Calculated properties

porous methylated silica glass (SiCOH) containing two CH3 groups per three Si (modeled by Si27C18O45H54), reaction Si-CH3 + H2 → Si-H + CH4 of one molecule with one Si-CH3 bond, attack at the Si of one SiO3C1 unit, 1.83 Å bond picked for low final-state energy, leaving C attached to 3 H and 1 Si at 110°, 110° and 111° to this bond; r2SCAN+rVV10 (remark: not checked against measurements; the glass is a bond-switching model); pre-reactive complex energy relative to the separated reactants (free molecule and empty glass) 0.28 eV
regular-density glassy SiO2 (structure created by bond switching), reaction Si-O + NH3 → Si-NH2 + H-O of one molecule with one Si-O bond, for one 1.64 Å Si–O bond selected for low product energy, attacked Si coordinated by 4 O, leaving O by 2 Si, Si–O–Si angle 143°; r2SCAN on r2SCAN+rVV10 geometries (remark: not checked against measurements; the glass is a bond-switching model); pre-reactive complex energy relative to the separated reactants (free molecule and empty glass) -0.24 eV
silicon-rich amorphous SiN:H containing 13 at.% hydrogen (modeled as Si52N56H16), reaction Si-N + H2O → Si-OH + H-N of one molecule with one Si-N bond, one typical bond, r = 1.71 Å, θ(Si–N–Si) = 105°/117° to it, nearest neighbors of attacked Si: 4 N, of leaving N: 3 Si; r2SCAN on r2SCAN+rVV10 geometries (remark: not checked against measurements; the glass is a bond-switching model); pre-reactive complex energy relative to the separated reactants (free molecule and empty glass) -0.27 eV
a-Si2N2O, reaction Si-O + HF → Si-F + H-O of one molecule with one Si-O bond, at a typical Si–O–Si linkage of 122°, breaking bond 1.61 Å, target Si bonded to 3 O and 1 N, leaving O to 2 Si; rev-vdW-DF2 on r2SCAN+rVV10 geometries (remark: not checked against measurements; a learned potential made the glass); pre-reactive complex energy relative to the separated reactants (free molecule and empty glass) -0.29 eV
fluorosilicate glass (SiOF) with 7% F (modelled as Si36F8O68), reaction Si-F + H2O → Si-OH + HF of one molecule with one Si-F bond, at one 1.58 Å bond picked as typical, with the attacked Si bonded to F at 1.58, O at 1.60, O at 1.60 and O at 1.63 Å, and the leaving F to 1 Si; PBE0-D3(BJ) on r2SCAN+rVV10 geometries (remark: not checked against measurements; the glass is a bond-switching model); pre-reactive complex energy relative to the separated reactants (free molecule and empty glass) -0.42 eV
amorphous SiOCN network in which 11% of the atoms are hydrogen (simulation cell Si40O40N18C10H14), reaction Si-C + NH3 → Si-NH2 + H-C of one molecule with one Si-C bond, representative scissile bond of 1.84 Å, attacked Si center bearing 1 O and 3 C, departing C bearing 2 H and 2 Si, angled 105°, 109° and 114° from that bond; rev-vdW-DF2 on r2SCAN+rVV10 geometries (remark: not checked against measurements; the glass is a bond-switching model; other bonds change too); pre-reactive complex energy relative to the separated reactants (free molecule and empty glass) -0.60 eV
phosphosilicate glass with one P to eight Si (modelled as Si32P4O74), reaction P-O + H2 → P-H + H-O of one molecule with one P-O bond, at one 1.58 Å bond picked for a low transition state, with the attacked P bonded to 4 O, and the leaving O to 1 P and 1 Si at an angle of 143° to the bond; rev-vdW-DF2 on r2SCAN+rVV10 geometries (remark: not checked against measurements; the glass is a bond-switching model); pre-reactive complex energy relative to the separated reactants (free molecule and empty glass) 0.00 eV
amorphous SiO2 with one OH group to six Si (modelled as Si36O75H6), reaction Si-O + HF → Si-F + H-O of one molecule with one Si-O bond, at one 1.64 Å bond picked for a low transition state, with the attacked Si bonded to 4 O, and the leaving O to 2 Si at an angle of 120° to the bond; r2SCAN+rVV10 (remark: not checked against measurements; the glass is a bond-switching model; counted from a lower form of the glass); pre-reactive complex energy relative to the separated reactants (free molecule and empty glass) -0.54 eV
amorphous silicon oxycarbide with 9% C and no H (modelled as Si42C10O64), reaction Si-C + H2 → Si-H + H-C of one molecule with one Si-C bond, at one 1.92 Å bond picked as typical, with the attacked Si bonded to 2 O and 2 C, and the leaving C to 4 Si at angles of 100°, 110° and 113° to the bond; r2SCAN on r2SCAN+rVV10 geometries (remark: not checked against measurements; the glass is a bond-switching model); pre-reactive complex energy relative to the separated reactants (free molecule and empty glass) 1.55 eV
amorphous SiCN:H with a hydrogen content of 39 at.% (simulation cell Si36N22C28H54), reaction Si-H + NH3 → Si-NH2 + H2 of one molecule with one Si-H bond, at one 1.5 Å Si–H bond selected for a low transition-state energy, attacked Si coordinated by 2 H, 1 N and 1 C, leaving H by 1 Si; PBE0-D3(BJ) on r2SCAN+rVV10 geometries (remark: not checked against measurements; the glass is a bond-switching model); pre-reactive complex energy relative to the separated reactants (free molecule and empty glass) -0.38 eV
hydrogenated amorphous silicon, with 10% H (modelled as H12Si108), reaction Si-Si + HF → Si-F + H-Si of one molecule with one Si-Si bond, at one 2.45 Å bond picked for a low transition state, with the attacked Si bonded to 4 Si, and the leaving Si to 4 Si at angles of 102°, 114° and 118° to the bond; PBE0-D3(BJ) on r2SCAN+rVV10 geometries (remark: not checked against measurements; a learned potential made the glass; some cells of the glass have a lower form); pre-reactive complex energy relative to the separated reactants (free molecule and empty glass) -0.16 eV
a-As2Se3, reaction As-As + H2O → As-OH + H-As of one molecule with one As-As bond, at one 2.48 Å bond picked as typical, with the attacked As bonded to 2 Se and 1 As, and the leaving As to 2 Se and 1 As at angles of 87° and 88° to the bond; PBE0-D3(BJ) on r2SCAN+rVV10 geometries (remark: not checked against measurements; a learned potential made the glass); pre-reactive complex energy relative to the separated reactants (free molecule and empty glass) -0.45 eV